Simulation summary

| Formula | Space group | Case | Functional | Remark | Result |
|---|---|---|---|---|---|
| Ge–Ge bond oxidation in Ge(OH)F2-GeH3 (a germanium cluster model) by H2O2 in aqueous solution | - | 3 addl. explicit H2O, 1 M etchant, alt. path (not lowest found), stepwise oxidation | ωB97M-V/SMD//B3LYP-D4 | this method missed its lab check; ωB97M-V's barriers for Ge and SiGe are far above those from measured etch rates | Gibbs free energy barrier at 25 °C (largest rise from the reactants or any preceding minimum) 114.9 kJ/mol |
| amorphous InGaZnO4 (cooled at 3 K/ps) | - | Zn atom (bonded to 5 O; 3.91 Å from the defect) at an O vacancy holding one H (charge -1; as H on metal; the missing O was bonded to 2 Ga and 2 Zn; nearest metals Ga at 1.6 Å, Zn at 1.7 Å, Zn at 2.0 Å, Ga at 2.5 Å and Zn at 3.4 Å) | r2SCAN meta-GGA | not checked against measurements; a learned potential made the glass; it may ionize in a larger cell; metals trap two of the electrons, and in HSE06 such forms are almost never as stable as charge +1; without the cell's charged background, about 0.2 eV higher per unit of positive charge; with the core hole its sign may differ | initial-state Zn 1s core-level binding energy shift relative to the Zn average in the defect-free film -0.41 eV; initial-state Zn 1s core-level binding energy shift relative to the same atom in the defect-free structure -0.14 eV |
| R3m-structured InGaZnO4 with 7.7×10²⁰ Y atoms per cubic centimeter in place of 6.25% of its Zn atoms | - | crystal with separate Ga and Zn layers, neutral dopants in a periodic supercell, undoped r2SCAN lattice parameters, without SOC | r2SCAN meta-GGA | not checked against measurements | free-electron count per dopant 1 |
| monoclinic hafnium oxide | P21/c | Hg_Hf defect, q = -1, S = 1/2, approximately C1 symmetry | r²SCAN on HSE06 geometries | - | integrated spin density summed over all Hf sites -0.01 electrons; integrated spin density summed over all Hg sites 0.20 electrons; integrated spin density summed over all O sites 0.81 electrons |
| amorphous In-Ga-Zn-O (In:Ga:Zn = 2:3:1) | - | In atom (neighbours O at 2.11, 2.12, 2.14, 2.17 and 2.28 Å; nearest metal Ga at 3.11 Å; 4.2 Å from the defect) at an O vacancy with one H 2.3 Å away (charge 0; as H on metal; the missing O was bonded to 2 In and 1 Ga; the metals nearest to the vacant site are Ga at 1.7 Å, In at 1.8 Å, In at 2.5 Å, Ga at 2.9 Å and Zn at 3.1 Å) | HSE06 on r²SCAN geometries | not checked against measurements; a learned potential made the glass; this method's Ga and In couplings were 30 to 70% too small in two measured radicals; the isotropic part lacks core polarization; this form is never the stable one in HSE06 | a_iso(¹¹⁵In) 58.5 MHz; principal ¹¹⁵In hyperfine coupling constant of least magnitude 56.6 MHz; ¹¹⁵In A-tensor principal value (middle by absolute value) 56.8 MHz; ¹¹⁵In A-tensor principal value (largest by absolute value) 62.1 MHz |
| hexagonal lanthanum oxide | - | nearest-neighbor Ge_La–Si_La pair, q = -1, S = 1/2, approximately C1 symmetry | DD-PBE0 on HSE06 geometries | this charge is never the stable one | integrated spin density summed over all Ge sites 0.51 electrons; integrated spin density summed over all La sites 0.17 electrons; integrated spin density summed over all O sites 0.31 electrons; integrated spin density summed over all Si sites 0.00 electrons |
| polar Pca2₁ phase of HfO2 with 6.25 cat.% Ca and compensating vacancies on 3.12% of O sites | - | film orientation (001), biaxial strain 0%, one Hf30Ca2O62 SQS, switching path: uniform, polar ↔ spacer layer swap | r²SCAN+rVV10 | - | V/N_cation at the transition state 33.46 Å3; calculated VBM–CBM gap (at the transition state) 4.31 eV |
| gas-phase dissociative ionization e⁻ + AlMe(NiPr2) → AlMe + NiPr2⁺ (rearranged) + 2 e⁻ | - | - | CCSD(T)//ωB97X-D3(BJ) | not checked against measurements | 0 K thermochemical threshold energy 6.99 eV |
| Zr2Al2O7 in the amorphous state | - | one Ne atom, most stable site in a single supercell, center 2.55 Å from the nearest unperturbed host atom, shortest guest–host distance d(Ne–O) = 2.61 Å | PBE0-D3(BJ) on r²SCAN+rVV10 geometries | not checked against measurements; a learned potential made the glass | solution energy E_sol (gas-phase reference, negative = bound) 0.42 eV |
| amorphous In-Ga-Zn-O (In:Ga:Zn = 10:1:1) | - | O atom (bonded to 3 In and 1 Zn at 2.07 to 2.27 Å), melt-quench model no. 7, without defects | r2SCAN meta-GGA | such values missed their lab check; a learned potential made the glass | ¹⁷O C_Q 3.04 MHz; quadrupole asymmetry parameter η 0.79 |
| HfN (hafnium nitride) | Fm-3m | Cl bound to the Hf vacancy, 6 N and 4 Hf around Cl, counting Hf vacancy formation relative to pure Hf, Cl supplied by HCl with loss of H2 | PBEsol on rescaled r²SCAN geometries | not checked against measurements | heat of solution without zero-point correction 6.53 eV; heat of solution with the ZPE correction calculated in r2SCAN 6.53 eV |
| monoclinic gallium oxide | - | nearest-neighbor Ca_Ga–Si_Ga pair, charge +1, spin 1/2, on the Ga site with 4 O at a mean 1.84 Å and the Ga site with 6 O at a mean 2.00 Å, about C1 symmetry, nucleus: Ga with 4 O at 1.83 to 1.87 Å, 4.28 Å from the atom with the most spin | DD-PBE0 on HSE06 geometries | - | ⁶⁹Ga quadrupole coupling constant 17.9 MHz; Voronoi spin population of the atom 0.001 electrons |